- (101)-oriented alpha-cristobalite SiO$_{2}$ with 4.9 Q3 Si-OH surface sites per nm², band of the Si-O stretch of OH bonded to Al and Si (one mode per cell) at the reacting site after the step O-SiMe3* + AlMe2(OiPr) → O-AlMe(OiPr)* + SiMe4 (earlier: SiMe3(NMe2) binds at O-H and loses NMe2 as HNMe2), slab model with a cell area of 1.6 nm²: PBEsol (remark: not checked against measurements; the product may have lower forms; less sure, as it couples to atoms that were held) infrared intensity (per cell, field normal to the surface) 38 km/mol
- otherwise H-passivated (110) surface of Si, band of the bend of SiH bonded to three Si (the higher in wavenumber of 2 such; 2 modes per cell) at the reacting site after the step Ge2H6(g) → GeH3* + GeH3* (at two bonded surface atoms (bare Ge and bare Ge)), slab model with a cell area of 1.3 nm²: rev-vdW-DF2 (remark: not checked against measurements; the product may have lower forms) infrared intensity (per cell, field normal to the surface) 0.1 km/mol